Computed values

Within HSE06, double perovskite strontium nickel tungstate [I4/m, #87] (remark: not the ground state) is found to have a net moment of 0.20 μB/atom. A (10-10)-oriented surface of cinnabar mercury(II) telluride [P3121, #152] (slab thickness = 9.6 Å) was studied in PBE, where its electron affinity equals 4.18 eV. Experimentally, HgTe (F-43m) has an electron affinity of 5.5 eV. Within r²SCAN, a lead atom occupying an indium lattice site in indium(II) sulfide [Pnnm, #58] (6.25% Pb substitution) is found to have a lattice constant a of 4.562 Å, a lattice constant b of 10.86 Å, a lattice constant c of 3.981 Å, a mean distance from the doped site to its 4 nearest neighbours of 2.790 Å and a change in volume per atom of -0.831 %. Within PBEsol, neutral antisite copper on the aluminum sublattice (8-fold site) in Al3Cu2Ir [Cmmm, #65] (24-atom host supercell, chemical potentials taken from the elemental phases) is found to have a defect formation energy of 0.74 eV. A thin (010)-oriented layer of platinum digermanide (thickness t ≈ 12 Å) was studied in PBEsol, where its density of states within about 0.2 eV of the Fermi level equals 0.438 states/eV per atom. Within PBEsol, a neutral antimony vacancy in a sheet of BiS4SbSn (28-atom host supercell, chemical potentials taken from the elemental phases) (remark: doubtful) is found to have a defect formation energy of 1.75 eV. Within r2SCAN+D3(BJ), Pt2S6Sn [C2/m, #12] is found to have an energy of formation of -0.54 eV/atom. A gold atom occupying a zinc lattice site in Mg3O4Zn [C2/m, #12] (sublattice concentration 1/4) was studied in HSE06@PBE (remark: doubtful), where its computed widest gap near the Fermi level equals 1.957 eV. Within PBEsol, the (001) surface of rock-salt SnTe [Fm-3m] (12.6 Å film) is found to have a surface energy of 0.22 J/m2. zinc-blende CdS [F-43m] was studied in Stillinger-Weber (force field), where its bulk modulus equals 61 GPa. In the lab, CdS (P63mc) shows a bulk modulus of 62 GPa. A neutral O vacancy in NbO [Pm-3m] (24-atom cell) was studied in PBEsol, where its density of states within about 0.4 eV of the Fermi level equals 0.408 states/eV per atom. Within r²SCAN, a (11-20)-oriented surface of Si3Sn [P3m1, #156] (H-capped slab of thickness 10.0 Å) is found to have a distance between the film's outermost nuclei other than H of 8.377 Å and a shortest distance between two atoms other than H of 2.362 Å. A 2D form of InSbSeTe2 [R3m, #160] (1L) was studied in PBE+D3(BJ), where its cleavage energy equals 0.45 J/m2. Within RPBE, zincblende GeSn is found to have a density of states within about 0.4 eV of the Fermi level of 0.048 states/eV per atom. A (001)-oriented surface of Hf2N3Nb [Cmcm, #63] (slab thickness = 6.7 Å) was studied in PBEsol, where its surface energy equals 1.69 J/m2. The (010) surface of Ga4AsSb3 [Cm] (4.3 Å film) was studied in r²SCAN, where its surface energy equals 0.46 J/m2. A tungsten atom occupying a molybdenum lattice site in HfLi2MoO6 [R3, #146] (sublattice concentration 1/4) was studied in HSE06@PBE, where its computed widest gap near the Fermi level equals 4.340 eV and its computed gap between filled and empty levels equals 4.340 eV. B2 ZrRu [Pm-3m] was studied in r²SCAN, where its density of states within about 0.4 eV of the Fermi level equals 0.278 states/eV per atom. A thin (11-20)-oriented layer of germanium(II) telluride (ca. 8 Å thick, outermost germanium exchanged for cadmium) was studied in rev-vdW-DF2, where its electron affinity equals 4.63 eV. A (11-20)-oriented surface of Al2GaIn2P5 [R3m, #160] (slab thickness = 6.0 Å) was studied in r2SCAN0+D4, where its ionization energy equals 6.39 eV. Neutral antisite tungsten on the molybdenum sublattice in MoSeTe3W [P3m1, #156] (24-atom host supercell, chemical potentials taken from the elemental phases) was studied in PET-MAD-S 1.6 (machine-learned potential) (remark: doubtful: it includes the strain energy of another functional's geometry), where its defect formation energy equals 0.72 eV. Within PET-OMat-S (machine-learned potential), Ag5AuIn2 [C222, #21] is found to have a bulk modulus of 80 GPa. Within PBEsol, Al4PAs2Sb [Cmmm] is found to have an energy of formation of -0.19 eV/atom. The (110) surface of cubic BAs [F-43m] (5.1 Å film) was studied in LAK, where its work function equals 5.71 eV. Within PBE, a (10-10)-oriented surface of CoMn [R-3m, #166] (slab thickness = 4.2 Å) (remark: doubtful: it includes the strain energy of another functional's geometry) is found to have a surface energy of 3.12 J/m2. A (001)-oriented surface of CrB-type molybdenum monoboride (slab thickness = 7.7 Å) was studied in WC (remark: doubtful: it includes the strain energy of another functional's geometry), where its surface energy equals 3.79 J/m2. magnesium monoxide [I4/mmm, #139] (ε_biaxial = +0.8%, strain plane (001)) was studied in PBE, where its lattice constant a equals 3.032 Å and its lattice constant c equals 4.231 Å. A neutral Ge-on-W antisite in WGeSi [I4mm] (27-atom cell, from the pure elements) was studied in PET-OMat-S (machine-learned potential), where its defect formation energy equals 3.67 eV. Within RPBE, a thin (100)-oriented layer of Co5Fe2 (~8 Å thick ({310} of the parent cubic lattice), outermost Fe replaced by Ru) is found to have a net moment of 1.84 μB/atom. Within EAM (force field), a (001)-oriented surface of Ag3Au [C2/m, #12] (slab thickness = 14.7 Å) is found to have a surface energy of 1.16 J/m2. CoNi4 [C2/m, #12] was studied in WC (remark: doubtful: it includes the strain energy of another functional's geometry), where its energy of formation equals -0.01 eV/atom. B2Ir5Mg2Ni [P4/mbm, #127] was studied in PBE (remark: doubtful: it includes the strain energy of another functional's geometry), where its energy of formation equals -0.31 eV/atom.